DFT results

Crystal; Symmetry; System; Theory; V/N [Å^3/atom]
TiNbMo2O6 (titanium niobium molybdenum oxide); R3; -; r2SCAN meta-GGA; 11.1
Mo3SSe5; Cm; +1.5% biaxial strain in the (001) plane; r2SCAN+D3(BJ); 20.5